* the fifth transition state in the aqueous cleavage of the Si-N bond of Si(NHSiH3)(NH2)2-NHSiH3 (a cluster model of silicon nitride) by HF with H3O⁺, 3 further explicit waters, etchant at 1 mol/L, its parts already together, associative path; at this point: Si-N breaks: B3LYP-D4/C-PCM Si-N distance (bond to the leaving group) 3.095 Å, magnitude of the imaginary frequency 48 cm-1
* HfSiO$_{4}$ [I4$_{1}$/amd, tetragonal], point defect $\mathrm{W_{i}}$: G₀W₀@r2SCAN + r2SCAN relaxation energies (remark: a lower state may be missing; spin-orbit coupling matters here, and is left out; less sure for a partly filled d or f shell; an unsure finite-size correction; the host's gap may be too narrow; not converged with the cell's size; not checked against measurements) transition level above valence band (+6/+5) 1.72 eV, transition level above valence band (-2/-4) 6.73 eV
* gaseous Rh(hfac), name: (hexafluoroacetylacetonato)rhodium: B2GP-PLYP-D3(BJ)//ωB97X-D3(BJ) (remark: not checked against measurements; a ground state's spin is unsure) vertical ionization energy 8.79 eV, adiabatic ionization energy 8.18 eV, adiabatic electron affinity 1.41 eV
* clean (111) surface of copper, inhibitor layer of p-toluidine (bound by toluidine → C7H8N* + ½ H2), 1.48 nm² surface unit cell: RPBE//r2SCAN+rVV10 (remark: r2SCAN+rVV10 missed its lab check on layers' densities and losses) reaction energy per added molecule (from 4 to 4.7 per nm²) 1.29 eV
* second transition state in the aqueous cleavage of the Si-C bond of Si(OH)3-CH2SiH3 (a cluster model of SiC or SiCO) by acid hydrolysis with H3O⁺, no further explicit waters, etchant at 1 mol/L, direct path with no adduct; at this point: Si-O forms and Si-C breaks: ωB97M-V/SMD//B3LYP-D4 Si-C Wiberg bond order (bond to the leaving group) 0.40, intrinsic atomic orbital charge on the central Si 1.95 e, intrinsic atomic orbital charge on the leaving C -1.02 e, Si-O Wiberg bond order (forming bond) 0.09
* amorphous In-Ga-Zn-O (In:Ga:Zn = 1:2:1), O atom (bonded to 1 In, 1 Ga and 2 Zn; 3.26 Å from the defect) at interstitial H (charge -1; as a hydroxyl; nearest metals Ga at 2.5 Å, Ga at 2.6 Å, Ga at 2.9 Å, Ga at 3.0 Å and Zn at 3.2 Å): LAK on r2SCAN geometries (remark: such values missed their lab check; a learned potential made the glass; metals trap two of the electrons, and in HSE06 such forms are almost never as stable as charge +1) quadrupole coupling C_Q of ¹⁷O -1.42 MHz
* pre-reaction complex in the gas-phase reaction of WCl$_{5}$ with Si(OH)$_{2}$(OSiH$_{3}$)$_{2}$ to give W(OSi(OH)(OSiH$_{3}$)$_{2}$)Cl$_{4}$ and HCl, doublet; second reactant: a molecular model of a geminal silanol; surface modeled: silica: ωB97M-V//ωB97X-D3(BJ) (remark: not checked against measurements; strong spin-orbit coupling is left out) enthalpy at 298 K relative to the separated reactants -87.9 kJ/mol
* amorphous Ga-Zn oxide (Ga:Zn = 1:5), Zn atom (bonded to 4 O at 1.88 to 2.12 Å), defect-free, quenched sample 2: HSE06 on r2SCAN geometries (remark: such values missed their lab check; a learned potential made the glass; the sign means little, as η is near 1) quadrupole coupling C_Q of ⁶⁷Zn -33.3 MHz
* the gas-phase dissociative ionization e⁻ + SnCl2Br → SnCl2 + Br⁺ + 2 e⁻: CCSD(T)//ωB97X-D3(BJ) (remark: not checked against measurements) thermochemical threshold energy at 0 K 12.93 eV
* an In dangling bond (backed by two P and one O) near the interface of Al2O3 on In-terminated InP(001), 0.4 Å into the InP from interface 2, the lower cation-terminated (001) face of InP against Al2O3, total charge 0, reaction: In• + H2O → In-OH + H: r2SCAN + transition-state theory with a kT/h prefactor (remark: one path at one site in one model; the released atom ends up bonded, not free; the products have a lower arrangement; not checked against measurements) log10 of the zero-point-corrected reverse rate per second (at 125 °C) 9.4, log10 of the zero-point-corrected reverse rate per second (at 400 °C) 11.1
* diamond cubic Si [Fd$\bar{3}$m, cubic], $\mathrm{In_{Si}}$–$\mathrm{Si_{i}}$, charge 0, spin 1/2, about Cs symmetry, nucleus: In with 5 Si at 2.44 to 2.79 Å, part of the defect, 2.52 Å from the atom with the most spin: DD-PBE0 on HSE06 geometries (remark: probably depends on the cell's size) net spin on the atom (in its Voronoi cell) 0.030 electrons
* Ta3N5 [Cmcm], Cu on Ta's site, on the 8f site with 6 N neighbours at a mean 2.09 Å: G₀W₀@r2SCAN + r2SCAN relaxation energies (remark: less sure for a partly filled d or f shell; not converged with the cell's size; not checked against measurements) transition level above valence band (+2/+1) 0.99 eV
* amorphous In-Zn-O with In:Zn = 1:5, Zn atom (bonded to 4 O at 1.92 to 2.23 Å), quenched sample no. 2, free of defects: r2SCAN with semicore states (remark: such values missed their lab check; a learned potential made the glass) quadrupole coupling C_Q of ⁶⁷Zn 24.1 MHz
* gas-phase reaction [CaI2]2 → 2 CaI2: PBE0-D3(BJ) (remark: not checked against measurements) dissociation enthalpy at 298 K 197.5 kJ/mol, reaction entropy at 298 K and 1 bar 159 J/(mol K)
* amorphous In-Ga-Zn-O (In:Ga:Zn = 2:1:1), O atom (neighbours Ga at 1.83 Å (which has 4 O), Zn at 1.92 Å (3 O), Zn at 1.97 Å (3 O); 3.11 Å from the defect) at an O vacancy (charge +1; the missing O was bonded to 3 In and 1 Zn; nearest metals Zn at 1.9 Å, In at 2.0 Å, In at 2.4 Å, In at 2.7 Å and Zn at 3.5 Å): DFT-r2SCAN (remark: a learned potential made the glass; this form is never the stable one in HSE06) net s spin on the atom (in its PAW sphere) 0.004 electrons, net p spin on the atom (in its PAW sphere) 0.048 electrons
* amorphous SiCN:H with a hydrogen content of 39 at.% (simulation cell Si$_{36}$N$_{22}$C$_{28}$H$_{54}$), one H2O molecule, energetically preferred site in one glass model, centered 2.33 Å from the nearest atom of the unperturbed network, closest approach H–N at 1.98 Å, guest at rest: r2SCAN+rVV10 (remark: the glass is a bond-switching model; for the intact gas, which may also react with the glass) Bader charge of the molecule -0.02 e, longest bond length in the molecule 0.980 Å, largest displacement of an atom of the glass 0.12 Å, strain energy of the glass 0.03 eV